| Compound | Symmetry | Case | Functional | Result |
|---|---|---|---|---|
| Ag2 Li1 O4 V1 | P21/c | - | DFT (r2SCAN) | ΔE_f -1.68 eV atom⁻¹ |
| Hf1 O3 Zn1 | Pc | - | DFT (r2SCAN) | volume per atom 11.3 Å³/atom |
| Ir1 O5 P2 | Cmcm | - | r2SCAN+rVV10 | volume per atom 12.5 Å³/atom |
| Ti3Nb2Mn5 | R-3m | - | DFT (r2SCAN) | ΔE_f -0.05 eV atom⁻¹ |
| chalcopyrite lithium indium selenide | I-42d | gap: G0W0, wavelength: 589, thickness: 500 | r2SCAN with independent particles and G0W0's gap | spread of the absorption onset energy E_onset between polarisations 0.07 eV; optical absorption coefficient α at 589 nm 0.00 per μm; maximum theoretical power conversion efficiency (PCE) of a solar absorber layer 500 nm thick 3.0 %; IPA optical dielectric constant 5.02; Abbe's number 13.3 |
| SiF4 (tetrafluorosilane) | I-43m | - | r2SCAN+rVV10 | ΔE_f -3.40 eV atom⁻¹ |
| Mg1 Ni1 Pt1 S4 Zn1 | P42nm | - | DFT (r2SCAN) | ΔE_f -0.82 eV atom⁻¹ |
| SiI2 (silicon diiodide) | R-3 | - | DFT (r2SCAN) | magnetic moment 0.00 μB/atom |
| F3 N1 V2 | P4/mmm | - | r2SCAN+U | E(lowest non-altermagnetic order) − E(lowest altermagnetic order) -3.7 meV per magnetic atom |
| RhIn2 | Fm-3m | - | DFT (r2SCAN) | D_calc 8.75 g/cc; signed distance to the hull of all other phases (positive above) 38 meV per atom; atomisation energy per atom 3.82 eV atom⁻¹; DOS(E_F) 0.49 per eV per atom |
| H3 Mo2 Re2 | Pbam | - | DFT (PBEsol) | bulk modulus K 324 GPa |
| N6 Nb1 Ta1 Zr4 | P-62m | - | DFT (r2SCAN) | ΔE_f -1.57 eV atom⁻¹ |